Calculated properties

HSE06 predicts that HfZr2Pd (P4/mmm) (remark: doubtful) has an avg. Fermi velocity v$_F$ of 3.596 10⁵ m/s.

HSE06 gives tetragonal ZrAuLi intermetallic (I4mm) (on the lattice of ZrAuCu) an avg. Fermi velocity v$_F$ of 2.344 10⁵ m/s.

optB88-vdW gives tetragonal In$_3$Sn intermetallic (I4/mmm) an avg. Fermi velocity v$_F$ of 10.85 10⁵ m/s.

PBEsol+SOC gives cubic AgCu intermetallic (Pm$\bar{3}$m) (on the lattice of PdCu) (remark: doubtful) an avg. Fermi velocity v$_F$ of 10.96 10⁵ m/s.

HSE06 gives orthorhombic CuSi (copper silicide) (Immm) (at 7.5 GPa) (remark: doubtful) an avg. Fermi velocity v$_F$ of 9.989 10⁵ m/s.

WC gives orthorhombic Ag$_3$Sn intermetallic (Pmm2) (remark: doubtful) an avg. Fermi velocity v$_F$ of 9.504 10⁵ m/s.

HSE06 gives L12 Ni$_3$Ge (Pm$\bar{3}$m) an avg. Fermi velocity v$_F$ of 1.889 10⁵ m/s.

HSE06 predicts that tetragonal Sc$_2$RhZn intermetallic (P4/mmm) (remark: doubtful) has an avg. Fermi velocity v$_F$ of 5.056 10⁵ m/s.

HSE06 predicts that β-ZrSi (Cmcm) (remark: doubtful) has an avg. Fermi velocity v$_F$ of 5.792 10⁵ m/s.

r2SCAN predicts that cubic Ti$_3$Si (titanium silicide) (Pm$\bar{3}$m) (remark: doubtful) has an avg. Fermi velocity v$_F$ of 2.229 10⁵ m/s.

LDA predicts that tetragonal HfAu intermetallic (P4/nmm) (remark: doubtful) has an avg. Fermi velocity v$_F$ of 4.932 10⁵ m/s.

BLYP predicts that tetragonal TiZn$_2$Sb (titanium zinc antimonide) (P4/mmm) (remark: doubtful) has an avg. Fermi velocity v$_F$ of 4.025 10⁵ m/s.

LDA predicts that tetragonal MoPt$_2$ intermetallic (I4/mmm) has an avg. Fermi velocity v$_F$ of 2.303 10⁵ m/s.

r2SCAN predicts that cubic TaMoW$_2$ intermetallic (Fm$\bar{3}$m) (on the lattice of TaNbW2) (remark: doubtful) has an avg. Fermi velocity v$_F$ of 8.039 10⁵ m/s.

r2SCAN gives tetragonal La$_2$InGe (lanthanum indium germanide) (P4/mmm) (remark: doubtful) an avg. Fermi velocity v$_F$ of 3.790 10⁵ m/s.

TM gives NiAs-type ScTe (+1.5% uniaxial strain along [11-20]) (remark: doubtful) an avg. Fermi velocity v$_F$ of 3.141 10⁵ m/s.

r2SCAN gives hexagonal AuZn intermetallic (P$\bar{6}$m2) (remark: doubtful) an avg. Fermi velocity v$_F$ of 10.41 10⁵ m/s.

HSE06 predicts that tetragonal MoNi$_2$Cu intermetallic (P4/mmm) (remark: doubtful) has an avg. Fermi velocity v$_F$ of 6.046 10⁵ m/s.

r2SCAN predicts that monoclinic Cd$_2$Zn intermetallic (C2/m) (remark: doubtful) has an avg. Fermi velocity v$_F$ of 13.19 10⁵ m/s.

r2SCAN predicts that Ga (Cmcm) (at 12 GPa) (remark: doubtful) has an avg. Fermi velocity v$_F$ of 15.22 10⁵ m/s.

LDA gives tetragonal RuCuGa$_2$ intermetallic (P4/mmm) (on the lattice of RuIrGa2) (remark: doubtful) an avg. Fermi velocity v$_F$ of 5.306 10⁵ m/s.

r2SCAN predicts that NiPtCuAl (Pmmm) (remark: doubtful) has an avg. Fermi velocity v$_F$ of 4.508 10⁵ m/s.

optB88-vdW predicts that rhombohedral Ba$_2$IrCu intermetallic (R3m) (at 2 GPa) (remark: doubtful) has an avg. Fermi velocity v$_F$ of 2.709 10⁵ m/s.

optB88-vdW gives orthorhombic SrYGa$_2$ intermetallic (Amm2) an avg. Fermi velocity v$_F$ of 2.506 10⁵ m/s.